First-principles data

Rh<sub>3</sub>NiSi<sub>4</sub> (space group #146) was studied in r²SCAN, where its density equals 7.99 g/cm³, its energy above competing phases equals 54 meV/atom, its cohesive energy equals 5.66 eV/atom and its states at Fermi level equals 0.29 per eV per atom. Within r²SCAN+U, Mg10Ni5Sc4O21 (space group C2/m) is found to have a density of 4.36 g/cm³ and an energy above competing phases of 48 meV/atom. Co<sub>3</sub>Ge (space group #63) was studied in r²SCAN, where its density equals 9.17 g/cm³, its energy above competing phases equals 60 meV/atom, its cohesive energy equals 4.51 eV/atom and its states at Fermi level equals 0.55 per eV per atom. AgLaTe<sub>2</sub> (space group #166) was studied in r²SCAN+rVV10, where its density equals 6.69 g/cm³, its energy above competing phases equals 127 meV/atom and its cohesive energy equals 4.18 eV/atom. Within r²SCAN, Ni<sub>2</sub>N (space group #123) is found to have a density of 7.77 g/cm³, an energy above competing phases of 102 meV/atom and a states at Fermi level of 0.67 per eV per atom. Within r²SCAN, AlTeAt (space group #62) is found to have a density of 5.20 g/cm³ and an energy above competing phases of -20 meV/atom. RhScO<sub>3</sub> (space group #148) was studied in r²SCAN, where its density equals 5.84 g/cm³ and its cohesive energy equals 5.91 eV/atom. Within r²SCAN+U, SnTi<sub>2</sub>O<sub>6</sub> (space group #141) is found to have a density of 4.68 g/cm³ and an energy above competing phases of 53 meV/atom. Ca<sub>4</sub>Be<sub>3</sub>SeO<sub>4</sub>F<sub>12</sub> (space group #81) was studied in r²SCAN+rVV10, where its density equals 3.48 g/cm³, its energy above competing phases equals 9 meV/atom and its cohesive energy equals 5.30 eV/atom. Within PBEsol, Ba2B2O5 (space group P-1) is found to have a density of 4.45 g/cm³ and an energy above competing phases of 15 meV/atom. Pt<sub>16</sub>NiTi<sub>16</sub>Ge<sub>16</sub> (space group #217) was studied in r²SCAN, where its density equals 10.03 g/cm³, its energy above competing phases equals 27 meV/atom and its cohesive energy equals 5.68 eV/atom. Ta<sub>2</sub>Te<sub>3</sub> (space group #12) was studied in r²SCAN+rVV10, where its density equals 9.34 g/cm³, its energy above competing phases equals -20 meV/atom, its cohesive energy equals 5.26 eV/atom and its states at Fermi level equals 0.32 per eV per atom.